Within r2SCAN with spin–orbit coupling, CdS (R3m) is found to have a valence-band spin splitting of 0.00 meV and a SOC-induced conduction-band spin splitting of 0.00 meV. Within r2SCAN with spin–orbit coupling, Li₂MgGeBr₆ (R3) is found to have a valence-band spin splitting of 65 meV, a SOC-induced conduction-band spin splitting of 3 meV and a spin-splitting parameter α of the conduction band of 0.06 eV Å. Li₃CrO₄Cl (P4/nmm) was studied in r2SCAN with spin–orbit coupling, where its valence-band spin splitting equals 0.00 meV, its spin-splitting parameter α of the valence band equals 0.00 eV Å, its SOC-induced conduction-band spin splitting equals 0.00 meV and its spin-splitting parameter α of the conduction band equals 0.00 eV Å. CsK₂InBr₄ (P2/m) was studied in r2SCAN with spin–orbit coupling, where its valence-band spin splitting equals 0.00 meV, its spin-splitting parameter α of the valence band equals 0.00 eV Å, its SOC-induced conduction-band spin splitting equals 0.00 meV and its spin-splitting parameter α of the conduction band equals 0.00 eV Å. Within r2SCAN with spin–orbit coupling, C₁₆H₁₂N₈S₂ (P1̄) is found to have a valence-band spin splitting of 0.00 meV, a spin-splitting parameter α of the valence band of 0.00 eV Å, a SOC-induced conduction-band spin splitting of 0.00 meV and a spin-splitting parameter α of the conduction band of 0.00 eV Å. YBiOS2 (P4/nmm) was studied in r2SCAN with spin–orbit coupling, where its valence-band spin splitting equals 0.00 meV, its spin-splitting parameter α of the valence band equals 0.00 eV Å, its SOC-induced conduction-band spin splitting equals 0.00 meV and its spin-splitting parameter α of the conduction band equals 0.00 eV Å. LiAuF6 (R-3) was studied in r2SCAN with spin–orbit coupling, where its valence-band spin splitting equals 0.00 meV, its spin-splitting parameter α of the valence band equals 0.00 eV Å, its SOC-induced conduction-band spin splitting equals 0.00 meV and its spin-splitting parameter α of the conduction band equals 0.00 eV Å. Within r2SCAN with spin–orbit coupling, Ba₄SbAsCl₂ (P2/m) is found to have a valence-band spin splitting of 0.00 meV, a spin-splitting parameter α of the valence band of 0.00 eV Å, a SOC-induced conduction-band spin splitting of 0.00 meV and a spin-splitting parameter α of the conduction band of 0.00 eV Å.